Within PBEsol, Sb_Pb in magnesium lead manganese oxide (Mg2PbMnO6) in R3 (substituted fraction x = 1/4) (remark: doubtful: the moment doesn't fit the electron count, so bands are partly filled on this k-mesh) is found to have a net spin moment of the cell of 11.65 μB and a largest spin moment on one atom of 2.485 μB.
Within r2SCAN+rVV10, Cs_i^{×} in cesium sodium manganese hydride (Cs2NaMnH6) in P-3m1 (60 atoms/cell) is found to have a net spin moment of the cell of 11 μB and a largest spin moment on one atom of 1.615 μB.
Within PBEsol, Mo substituting for Cd in CdIn2O4 in I41/amd (1 in 4) (remark: doubtful: the moment doesn't fit the electron count, so bands are partly filled on this k-mesh) is found to have a net spin moment of the cell of 2.111 μB and a largest spin moment on one atom of 1.096 μB.
Mn_i^{×} in indium manganese vanadium fluoride (InMnVF6) in P312 (27 atoms/cell) was studied in mBEEF, where its net spin moment of the cell equals 28 μB and its largest spin moment on one atom equals 4.649 μB.
V_Ti^{×} in copper titanium telluride (Cu4TiTe4) in I-42m (36 atoms/cell) was studied in TASK (remark: doubtful: the moment doesn't fit the electron count, so bands are partly filled on this k-mesh), where its net spin moment of the cell equals 0.750 μB and its largest spin moment on one atom equals 0.068 μB.
N_O (site 2 of 4) in Na2BSO4F3 in P-1 (6.25% N-doped) was studied in PBEsol, where its net spin moment of the cell equals 1 μB and its largest spin moment on one atom equals 0.478 μB.
Ga_Sb^{×} in ordered Ga0.75Al0.25P0.75Sb0.25 in Pmm2 (32 atoms/cell) was studied in optPBE-vdW (remark: doubtful: the moment doesn't fit the electron count, so bands are partly filled on this k-mesh), where its net spin moment of the cell equals 0.664 μB and its largest spin moment on one atom equals 0.079 μB.
Within mBEEF, vanadium substituting for Ta in a sheet of tantalum telluride (TaTe2) (substituted fraction x = 1/12) (remark: doubtful: the moment doesn't fit the electron count, so bands are partly filled on this k-mesh) is found to have a net spin moment of the cell of 11.76 μB and a largest spin moment on one atom of 1.991 μB.
V_Ga^{×} (site 5 of 8) in ordered GaP0.875As0.125 in P1 (32 atoms/cell) was studied in r2SCAN+D4 (remark: doubtful: the moment doesn't fit the electron count, so bands are partly filled on this k-mesh), where its net spin moment of the cell equals 1.554 μB and its largest spin moment on one atom equals 0.336 μB.
V_Mn^{×} in Mn-Ir compound Mn3Ir in Pm-3m (32 atoms/cell) was studied in r²SCAN, where its net spin moment of the cell equals 96.49 μB and its largest spin moment on one atom equals 4.119 μB.
Sc_Ta in trirutile Ta2MgO6 (substituted fraction x = 1/8) was studied in PBEsol (remark: doubtful: the moment doesn't fit the electron count, so bands are partly filled on this k-mesh), where its net spin moment of the cell equals 0.540 μB and its largest spin moment on one atom equals 0.077 μB.
Within PBEsol, N substituting for O in Pd2OCl2 in I41/amd (12.5% N) (remark: doubtful: the moment doesn't fit the electron count, so bands are partly filled on this k-mesh) is found to have a net spin moment of the cell of 0.816 μB and a largest spin moment on one atom of 0.073 μB.
Se_Cl (site 2 of 2) in ordered AgCl0.75Br0.25 in I-42m (substituted fraction x = 1/12) was studied in r2SCAN+D3(BJ)-ATM (remark: doubtful), where its net spin moment of the cell equals 0.333 μB and its largest spin moment on one atom equals 0.099 μB.
Within TM, Hf_Ru^{×} in Hf-Cr-Ru-Al compound HfCrRuAl in F-43m (32 atoms/cell) (remark: doubtful) is found to have a net spin moment of the cell of 20 μB and a largest spin moment on one atom of 2.762 μB.
Within LDA, Sn_Sb in potassium copper antimonide (K2CuSb) in Cmcm (substituted fraction x = 1/8) (remark: doubtful: the moment doesn't fit the electron count, so bands are partly filled on this k-mesh) is found to have a net spin moment of the cell of 0.508 μB and a largest spin moment on one atom of 0.228 μB.
Within PBEsol+SOC, Nb_Mg in magnesium carbide (MgC2) in P42/mnm (substituted fraction x = 1/16) is found to have a net spin moment of the cell of 0.998 μB, a largest spin moment on one atom of 0.565 μB and a largest orbital moment on one atom, in size of 0.032 μB.